[r2SCAN+rVV10//rev-vdW-DF2] surface reaction HCOOH_ads → HCOO_ads + H_ads on Mo(321) with 2.7 × 10¹⁴ cm⁻² of preadsorbed CH₂CHCH₂, simulation cell of 1.11 nm² in the surface plane (remark: not checked against measurements): surface reaction energy ΔE, each adsorbate in its own cell = -1.33 eV